crystal; symmetry; case; theory; remark; result
BiNa2KBr6; No. 146; neutral sodium vacancy (site 2 of 2), 30-atom cell; LDA; -; "net spin moment of the cell 1 μB; largest spin moment on one atom 0.071 μB"
YNiZnSi2; I-4m2; -; LDA; doubtful: it includes the strain energy of another functional's geometry; formation energy -0.71 eV/atom
Ni7GaP2; I4/mmm; -; WC; -; density of states within about 0.2 eV of the Fermi level 0.531 states/eV per atom
rock-salt TaC; Fm-3m; Zn substituting for Ta, 1 in 27; PBEsol; -; density of states within about 0.4 eV of the Fermi level 0.290 states/eV per atom
CuLa3O6; -; slab model of the (110) surface, about 10 Å thick (on the ordered crystal's own axes), with Se for the outermost O; r2SCAN; -; ionization energy 5.76 eV
NaH4AsO5; No. 11; substitutional tin on the arsenic site, 1 in 4; HSE06; -; "lattice constant a 5.786 Å; lattice constant b 7.160 Å; lattice constant c 5.923 Å; mean distance from the doped site to its 4 nearest neighbours 1.951 Å; change in volume per atom 4.385 %"
MnBa2Si3; No. 69; -; SevenNet-0 (machine-learned potential); -; volume 26.1 Å³/atom
MgRb2HF3; No. 71; -; PBEsol; -; bulk modulus 38 GPa
GaNbO4; Pnc2; (010) surface, 9.3 Å film; HSE06; -; calculated band gap 4.87 eV
Ni4Au5; No. 139; -; r2SCAN; -; "density of states within about 0.4 eV of the Fermi level 0.964 states/eV per atom; spin polarisation near the Fermi level -63.65 %; largest spin moment on one atom 0.567 μB"
Ag2Cu7; R-3; (11-20) surface, 4.6 Å film; r2SCAN; -; "mean distance to the nearest neighbour 2.456 Å; distance between the film's outermost nuclei 3.264 Å; shortest distance between two atoms 2.403 Å"
HfSn2S4Se2; C2/m; -; PET-OMat-S+D3(BJ) (machine-learned potential); -; lowest optical phonon at the zone centre (negative if imaginary) 38.92 cm⁻¹
Pd2LuSi(100) surface; No. 62; 10.7 Å film; HSE06; doubtful: it includes the strain energy of another functional's geometry; surface energy 1.78 J/m2
V3CaSb4; No. 69; -; mTASK; -; density of states within about 0.4 eV of the Fermi level 0.689 states/eV per atom
Ru2LaB2(010) surface; No. 70; 9.1 Å film; HSE06; -; calculated band gap 0.00 eV
FeMnSi(10-10) surface; No. 189; 5.5 Å film; r2SCAN; -; "density of states within about 0.2 eV of the Fermi level 0.549 states/eV per atom; spin polarisation near the Fermi level -32.45 %; largest spin moment on one atom 3.633 μB"
FeLa2LiO6; No. 148; substitutional bismuth on the iron site, 1 in 4; r²SCAN+rVV10; not the ground state; "net spin moment of the cell 9 μB; largest spin moment on one atom 2.462 μB"
FeScSi; No. 129; neutral silicon vacancy, 24-atom cell; PBEsol; -; "density of states within about 0.4 eV of the Fermi level 0.907 states/eV per atom; spin polarisation near the Fermi level -21.45 %; net spin moment of the cell 4.38 μB; largest spin moment on one atom 1.232 μB"
CuAg3Au12; No. 123; neutral gold vacancy (site 3 of 5), 32-atom cell, from the pure elements; MACE-MPA-0 (machine-learned potential); -; formation energy 0.60 eV
BiSr3O6; No. 148; neutral strontium vacancy, 40-atom cell; PBEsol; -; density of states within about 0.4 eV of the Fermi level 1.024 states/eV per atom
Al3LaGe2; No. 194; substitutional cadmium on the aluminum site (7-fold site), 1 in 18; optPBE-vdW; doubtful: it includes the strain energy of another functional's geometry; substitution energy 0.45 eV
ZnAuPt2; No. 123; -; PBEsol; -; volume 15.0 Å³/atom
HfSc3; No. 59; -; OFR2; -; formation energy 0.03 eV/atom
KRhTe2; R3m; (11-20) surface, 4.1 Å film; PBEsol; -; "mean distance to the nearest neighbour 2.760 Å; distance between the film's outermost nuclei 2.836 Å; shortest distance between two atoms 2.533 Å"